DFT-PBEsol run on FeB-type HfB (Pnma), (101) facet finished: surface energy = 2.73 J/m²
DFT-r2SCAN run on Zn2TiON2 (P63mc), (21-30) surface finished: surface energy = 1.58 J/m²
DFT-r2SCAN run on IrSc3C4 (C2/m), (010) facet finished: surface energy = 1.99 J/m²
r2SCAN+rVV10 run on GaMgAgSe3 (Cm), (010) facet finished: surface energy = 0.45 J/m²
DFT-r2SCAN run on LaHS (P63/mmc), (10-10) facet finished: surface energy = 0.76 J/m²
DFT-r2SCAN run on GeAs4O12 (Pbcn), (001) facet finished: surface energy = 0.58 J/m²
DFT-r2SCAN run on Zn10LaCa (P6/mmm), (10-10) facet finished: surface energy = 1.07 J/m²
DFT-r2SCAN run on Bi4Au3Lu3 (I-43d), (100) facet finished: surface energy = 0.82 J/m²
DFT-r2SCAN run on Ti6Zn3Li3O16 (P21), (101) facet finished: surface energy = 1.16 J/m²
r2SCAN+rVV10 run on AlY3Se6 (Cmc21), (221) facet finished: surface energy = 0.65 J/m²
DFT-r2SCAN run on GaCo4Fe3 (R-3m), (01-18) facet finished: surface energy = 2.49 J/m²
DFT-r2SCAN run on CdZr2 (I4/mmm), (103) facet finished: surface energy = 1.51 J/m²